Simulation summary

a threefold-coordinated Si atom (C_3≡Si•) near the interface of SiO2 on polar 4H-SiC faces (0.8 Å into the 4H-SiC from interface 1, the Si face, (0001), of 4H-SiC against SiO2, total charge -1, reaction: Si-H → bare Si + H in a nearby bond) was studied in DFT (r2SCAN) (remark: one path at one site in one model; more than one step, with one saddle converged; the same calculation in HSE06 missed its lab check), where its energy of the transition state relative to the neutral passivated site alone and an electron at the conduction edge of 4H-SiC equals 3.86 eV.